Computed values

rock-salt SrS / revPBE+D3 (remark: of the electrons alone, at long wavelengths) / n 2.15 / birefringence 0.000; vs experimental value: refractive index = 2.107 (at 589 nm, 298 K)
rock-salt KCl (#225) / r2SCANh (remark: of the electrons alone, at long wavelengths) / n 1.49 / birefringence 0.000; vs experimental value: refractive index = 1.49 (at 1064 nm)
rock-salt AgCl (#225) / PBEsol (remark: of the electrons alone, at long wavelengths) / n 2.35 / birefringence 0.000; vs experimental value: refractive index = 2 (infrared)
Be$_3$Al$_2$Si$_6$O$_{18}$ beryl / HSE06+D3 (remark: of the electrons alone, at long wavelengths) / n 1.55 / birefringence 0.00328; vs experimental value: refractive index = 1.58 (beryl, at 589.3 nm, emerald), size of the birefringence = 0.006 (beryl, aquamarine and emerald)
CaTe2O5 (P21/c) / B3LYP (remark: of the electrons alone, at long wavelengths) / n 1.79 / birefringence 0.159
tetragonal KN$_3$ (#140) / PBE0 (remark: of the electrons alone, at long wavelengths) / n 1.55 / birefringence 0.217; vs experimental value: size of the birefringence = 0.14 (at 589 nm, approximate value)
tetragonal spinel LiZnNbO$_4$ / LDA (remark: of the electrons alone, at long wavelengths) / n 2.15 / birefringence 0.0419
bismuthinite (Bi2S3) (Pnma) / PBEsol (remark: of the electrons alone, at long wavelengths) / n 3.91 / birefringence 0.457
fluorite CdF2 (Fm-3m), on the r2SCAN structure / r2SCAN with independent particles and r2SCAN's gap, at 589 nm / n 1.66 / birefringence 0.000; vs experimental value: refractive index = 1.56 (C1 (fluorite), at 589 nm)
YInO3 (P63cm) / revPBE (remark: of the electrons alone, at long wavelengths) / n 2.11 / birefringence 0.0495
BaGd$_2$ZnO$_5$ (#62) / PBE (remark: of the electrons alone, at long wavelengths) / n 2.19 / birefringence 0.0325
tetragonal SrWO$_4$, geometry optimized with r2SCAN / r2SCAN with independent particles and HSE06's gap, at long wavelengths / n 1.91 / birefringence 0.0303; vs experimental value: refractive index = 1.8678 (scheelite, single crystal, at 808 nm, along c, minimum deviation prism)
rock-salt BaO (Fm-3m) / HSEsol (remark: of the electrons alone, at long wavelengths) / n 1.93 / birefringence 0.000; vs experimental value: refractive index = 1.98 (at 589.3 nm, 293 K)
Ca$_4$GdO(BO$_3$)$_3$ (#8) / PBE0 (remark: of the electrons alone, at long wavelengths) / n 1.70 / birefringence 0.0347; vs experimental value: size of the birefringence = 0.035 (single crystal, at 532 nm)
Ba$_2$TbNbO$_6$ (#87) / revPBE+D3 (remark: of the electrons alone, at long wavelengths) / n 2.19 / birefringence 0.0216
monazite SmPO$_4$ / PBE0 (remark: of the electrons alone, at long wavelengths) / n 1.78 / birefringence 0.0640